Simulation summary

amorphous La–Si–Y–Ti–O (15.3 at.% La, 14.6 at.% Si, 3.6 at.% Y, 2.9 at.% Ti and 63.5 at.% O) was studied in r2SCAN (remark: a learned potential made the glass), where its ΔE<sub>form</sub> equals -3.410 eV atom⁻¹.